Computed values

Compound, Space group, System, Theory, Remark, Result
dissociative ionization of gas-phase WOBr4 by electron impact to give WBr4⁺ + O + 2e⁻, -, -, r²SCAN-D4//ωB97X-D3(BJ), not checked against measurements, thermochemical threshold at 0 K 13.83 eV
zinc-blende CdS, F-43m, interstitial W, hybrid DFT (HSE06), a lower state may be missing; a further charge may be stable; this method missed its lab check, highest stable charge state 4 e; lowest thermodynamically stable charge state 0.00 e
gas-phase dipolar dissociation e⁻ + InH3(C2H4) → InH3⁻ + C2H4⁺ + e⁻, -, -, ωB97M-V//ωB97X-D3(BJ), not checked against measurements, thermochemical threshold at 0 K 10.05 eV
InO + Cl channel of gas-phase InOCl dissociation, -, -, CCSD(T)//ωB97X-D3(BJ), not checked against measurements, 0 K bond dissociation energy 3.30 eV
Pca2₁ ZrO2 with 3.12% Y on cation sites and 1.56% F on anion sites, -, "cell relaxed to zero stress, single Zr31YO63F SQS, all units switched together through Pbcm, oxygen penetrating the cation planes", r²SCAN+rVV10, -, cell volume per cation at the saddle point 33.25 Å^3; computed band gap (at the transition state) 4.50 eV
"O vacancy next to 2 substitutional N on 2 neighboring O sites, near the interface of amorphous Al2O3 on amorphous InGaZnO4", -, 2.4 Å into the a-InGaZnO4 from interface 1, HISS, one site in one model; a nearby site is lower; a lower state of another sort isn't counted; a lower structure may be missing; the defect moves or rebonds away from this site; includes a wider rearrangement of the stack; not checked against measurements, "passivation reaction energy (negative if exothermic) exchanging atoms with N2 molecules and O2 molecules, Fermi level at mid-gap of amorphous InGaZnO4 3.74 eV"
gaseous tBuF, -, name: tert-butyl fluoride, ωB97M-V//ωB97X-D3(BJ), -, C 2p character of the orbital vacated on vertical ionization 58 %; F 2p character of the orbital vacated on vertical ionization 25 %; H 1s character of the orbital vacated on vertical ionization 13 %; RMS radius of the vertically ionized orbital 1.7 angstrom
reaction IrCp(CO)2(g) + 23/2 O3(g) → Ir(s) + 5 CO2(g) + 2 CO(g) + H2(g) + 23/2 O2(g) + 3/2 H2O(g), -, -, rev-vdW-DF2, "this method missed its lab check, putting depositions too far uphill", ΔEel for the reaction -37.90 eV; ΔG at 200 °C with each gas at 1 bar -43.64 eV; ΔG at 300 °C with each gas at 1 bar -44.83 eV; ΔG at 400 °C with each gas at 1 bar -46.00 eV
dissociative ionization of gas-phase SiH2FBr by electron impact to give SiH2Br⁺ + F + 2e⁻, -, -, PBE0-D3(BJ)//ωB97X-D3(BJ), not checked against measurements, thermochemical threshold at 0 K 14.13 eV
Fd-3m germanium host with indium impurities at 3.12% occupancy of the Ge site (1.4×10²¹ cm⁻³), -, "periodic charge-neutral doping, pristine r2SCAN lattice constants, SOC not included, using the L-valley conduction band edge", TASK on r²SCAN geometries, not checked against measurements, ratio of free-hole concentration to dopant concentration 1
amorphous In-Ga-Zn oxide (In:Ga:Zn = 1:4:1), -, "Ga atom (bonded to 4 O; 3.48 Å from the defect) at interstitial H (charge +1; as a hydroxyl; nearest metals In at 2.4 Å, Ga at 2.5 Å, Ga at 2.6 Å, Ga at 2.8 Å and Ga at 3.0 Å)", LAK on r²SCAN geometries, such values missed their lab check; a learned potential made the glass, gallium-71 quadrupolar coupling C_Q 12.1 MHz
"Si-doped Ge (Fd-3m, 3.4×10²⁰ cm⁻³, 0.781 at.% substitutional Si)", -, "periodic charge-neutral doping, pristine r2SCAN lattice constants, SOC not included, using the L-valley conduction band edge", TASK on r²SCAN geometries, not checked against measurements, "ratio of doped to pristine conduction band velocity where EF would lie with one electron per dopant, corrected for the array's zone folding 1; unfolded CB spectral weight at EF assuming 1 e⁻ per dopant 100 %; fraction of conduction-band weight on silicon at the level one electron per dopant would fill to 0.6 %; wavefunction weight of the undoped conduction band on the replaced atom, at the nominal Fermi level for one electron per impurity atom 0.8 %"
β-Si3N4, P63/m, "Zn on Si's site, charge 0, spin 1, about Cs symmetry, nucleus: N with 2 Si at 1.73 Å and 1 Zn at 1.99 Å, 3.05 Å from the atom with the most spin", r²SCAN on HSE06 geometries, -, quadrupolar coupling constant CQ for nitrogen-14 2.94 MHz; atomic spin population (Voronoi partitioning) 0.545 electrons
RhCl(PF3)2···H pre-reaction complex for gas-phase abstraction leading to Rh(PF3)2 + HCl, -, multiplicity: doublet, r²SCAN-D4//ωB97X-D3(BJ), not checked against measurements, "H_rel (298 K, separated reactants as zero) -186.6 kJ mol⁻¹"
the second transition state in the aqueous cleavage of the Si-N bond of Si(NHSiH3)2(NH2)-NHSiH3 (a cluster model of silicon nitride) by F⁻, -, "3 further explicit waters, etchant at 1 mol/L, associative path; at this point: H transfer", B3LYP-D4/C-PCM, -, silicon–nitrogen separation along the bond to the leaving group 1.953 angstrom; absolute value of the imaginary frequency 644 cm-1
"freestanding Hf0.5Zr0.5O2 membrane with (110) faces and 8 cation layers, derived from the tetragonal P42/nmc polymorph", -, "indices in the a, b, c = 3.6, 3.6, 5.2 Å setting, Hf/Zr alternating plane by plane, after adsorption of 2 H2O per side per 26 Å² cell", PBEsol on r²SCAN+rVV10 geometries, not checked against measurements; it may have no barrier to the lower form; sensitive to the arrangement of H; only metastable, absolute vacuum-level difference between the two surfaces 0.00 eV
single Ru adatom on W(110) with 0.25 ML In substituted into the top layer, -, -, r²SCAN+rVV10, the added element's arrangement is assumed, energy change on exchange with a surface atom -0.574 eV
unsupported (-201) thin film of β-phase (C2/m) Ga2O3 with a thickness of 6 cation layers, -, "indexed with a = 12.2 Å, b = 3.0 Å, c = 5.8 Å, slab cell relaxed in plane, per-area values normalized to the as-cut area, no adsorbates", one-shot HSE06 on r²SCAN+rVV10 orbitals and geometries, this method missed its lab check; the k-mesh can miss a band edge, ionization energy from the bulk VBM averaged over both surfaces 9.14 eV
a-InGaO (In:Ga = 1:5), -, "Ga atom (bonded to 4 O; 3.49 Å from the defect) at interstitial H (charge -1; as H on metal; nearest metals Ga at 1.7 Å, In at 2.0 Å, Ga at 3.1 Å, Ga at 3.2 Å and Ga at 3.2 Å)", DFT (r2SCAN), such values missed their lab check; a learned potential made the glass; usually not the lowest form at this charge; includes a lasting rearrangement of the glass, gallium-71 quadrupolar coupling C_Q 27.7 MHz; η (EFG) 0.28
cadmoselite (cadmium(II) selenide), -, "Na_Cd, using elemental reference phases for the atomic chemical potentials", rev-vdW-DF2 with HSE06 band edges, not checked against measurements, defect formation energy with EF halfway between the VBM and CBM 0.26 eV; stable charge state q at midgap EF -1 e
rhombohedral LN, R3c, "H_i, using elemental reference phases for the atomic chemical potentials", r²SCAN with HSE06 band edges, a lower state may be missing; not checked against measurements, defect formation energy with EF halfway between the VBM and CBM -0.82 eV; stable charge state q at midgap EF 1 e
clean Ru(0001), -, "surface Ru atom (bonded to 9 Ru, and to C of the adsorbate; level with the adsorbate-free surface's top heavy atom; one of 3 alike) beside reacted HfCp2Me2 (split into C11H13Hf (on Ru) and CH3 (on Ru)), surface concentration Γ = 0.99 nm⁻²", r²SCAN ΔSCF on r²SCAN+rVV10 geometries, "its lab check passed, but had no case like this; other products may be lower", "Ru 3d5/2 binding energy (referenced to the Fermi level, calibrated to one measured line) 279.77 eV; Ru 3d5/2 relative binding energy (substrate line set to zero) -0.23 eV; initial-state Ru 3d5/2 chemical shift referenced to the substrate signal -0.17 eV; final-state term of ΔEB(Ru 3d5/2) relative to the substrate peak -0.06 eV"
zirconium monosilicide, Cmcm, "off-stoichiometric, +0.2 at.% Zr", PBEsol + dilute-defect thermodynamics, the same calculation in r2SCAN missed its lab check on diffusion in compounds; a lower path may exist, effective activation energy for diffusion via Zr interstitials along the b axis at 300 °C (formation + migration) 7.58 eV
rutile TiO2 supercell (16 formula units) containing 1 oxygen vacancy and 1 Zn substituting for Ti, -, "stress-free Cm structure, most stable atomic arrangement found", r²SCAN+rVV10, not checked against measurements, Zn effective coordination number 4.9; greatest distance of any Zn atom from its ideal site 0.27 angstrom; greatest distance of any O atom from its ideal site 0.25 angstrom